Computed values

Q: What does DFT (r2SCAN) give for CsLi2(OH)3 (P21/m)?
A: The magnetic moment is 0.0 μ_B/atom.

Task: estimate the r2SCAN+rVV10 result for PdGeP (Pbca, No. 61).
Answer: magnetic moment 0.0 μ_B/atom

Q: What does DFT (r2SCAN) give for Zn₃AsI₃ (Cmc2₁, No. 36)?
A: The magnetic moment is 0.0 μ_B/atom.

Q: What does DFT (r2SCAN) give for Pd₂RbS₂ (I4/mmm, No. 139)?
A: The magnetic moment is 0.0 μ_B/atom.

Q: What does DFT (r2SCAN) give for Al₈Cr₄Ca (I4/mmm, No. 139)?
A: The magnetic moment is 0.0 μ_B/atom.

Q: What does DFT (r2SCAN) give for BaBiO2I (Cmcm)?
A: The magnetic moment is 0.0 μ_B/atom.

Q: What does r2SCAN+rVV10 give for Ce₂CsAs₃ (P3̄m1, No. 164)?
A: The magnetic moment is 0.0 μ_B/atom.

Task: estimate the DFT (r2SCAN) result for Li₃P₃O₃N₄ (P6̄, No. 174).
Answer: magnetic moment 0.0 μ_B/atom

Q: What does DFT (r2SCAN) give for Ga₂Zr₅Si (I4/mcm, No. 140)?
A: The magnetic moment is 0.4 μ_B/atom.

Q: What does DFT (PBE) give for TiNi₃S₅ (P3m1, No. 156)?
A: The magnetic moment is 0.0 μ_B/atom.

Task: estimate the r2SCAN+rVV10 result for InOBr (indium oxybromide) (P4/nmm, No. 129).
Answer: magnetic moment 0.0 μ_B/atom

Q: What does DFT (r2SCAN) give for ThRu2Si2 (I4/mmm)?
A: The magnetic moment is 0.0 μ_B/atom.